Task: estimate the hybrid DFT (HSE06) result for La3AuSb2Te3 (No. 59).
Answer: calculated electronic band gap 0.0 eV

Q: What does DFT (PBE) give for defect chalcopyrite CdAl2Te4?
A: The calculated electronic band gap is 1.6 eV.

Q: What does hybrid DFT (HSE06) give for cubic Ca2Sn (Fm-3m)?
A: The calculated electronic band gap is 1.1 eV.
When Ca2Sn (Pnma) is measured, the band gap is 0.9 eV (298 K).

Q: What does hybrid DFT (HSE06) give for PbPo (No. 225)?
A: The calculated electronic band gap is 0.7 eV.

Q: What does DFT (PBE) give for NaFeF4 (No. 147)?
A: The calculated electronic band gap is 1.3 eV.

Task: estimate the PBE0 result for LiPbGaF6 (P-31c).
Answer: calculated electronic band gap 7.2 eV

Task: estimate the DFT (r2SCAN) result for MgCuGa (Pnma).
Answer: calculated electronic band gap 0.0 eV

Q: What does DD-r²SCANH with spin-orbit coupling give for CuGaGeS4 (No. 82)?
A: The calculated electronic band gap is 3.3 eV.

Task: estimate the hybrid DFT (HSE06) result for HgCd(CN)4 (P-43m).
Answer: calculated electronic band gap 7.5 eV

Q: What does r²SCAN+U give for CsMnVO4 (No. 1)?
A: The calculated electronic band gap is 2.6 eV.

Q: What does r²SCAN+rVV10 give for Li5CuSbAs (Pmma)?
A: The calculated electronic band gap is 0.0 eV.

Q: What does GW (G0W0@PBE) give for FrBaCl3 (No. 140) (start: PBE)?
A: The calculated electronic band gap is 7.4 eV.

Task: estimate the hybrid DFT (HSE06) result for NaLi4F5 (No. 87).
Answer: calculated electronic band gap 10.4 eV

Q: What does HSEsol give for ZnIn2Se4 (I-4)?
A: The calculated electronic band gap is 1.9 eV.
When it is measured, the band gap is 1.82 eV (defect chalcopyrite, photoelectric).

Task: estimate the hybrid DFT (HSE06) result for Li2MnO2 (I212121).
Answer: calculated electronic band gap 3.6 eV

Task: estimate the hybrid DFT (HSE06) result for K2RhO2 (No. 71).
Answer: calculated electronic band gap 1.9 eV

Q: What does hybrid DFT (HSE06) give for Li2MgTi3O8 (No. 160)?
A: The calculated electronic band gap is 4.1 eV.

Task: estimate the hybrid DFT (HSE06) result for NiZrTiS4 (Cm).
Answer: calculated electronic band gap 0.6 eV

Task: estimate the optB86b-vdW result for ZrSiBr (No. 129).
Answer: calculated electronic band gap 0.0 eV

Q: What does hybrid DFT (HSE06) give for rhombohedral BiAlO3 (R3c)?
A: The calculated electronic band gap is 4.0 eV.

Task: estimate the hybrid DFT (HSE06) result for NaLiGeO3 (No. 12).
Answer: calculated electronic band gap 5.8 eV

Q: What does r²SCAN+rVV10 give for Na3B3O4(OH)4 (No. 9)?
A: The calculated electronic band gap is 5.5 eV.

Task: estimate the DFT (PBE) result for La2InGe2 (P4/mbm).
Answer: calculated electronic band gap 0.0 eV

Task: estimate the GW (G0W0@r²SCAN) result for RbInH2 (No. 63).
Answer: calculated electronic band gap 1.9 eV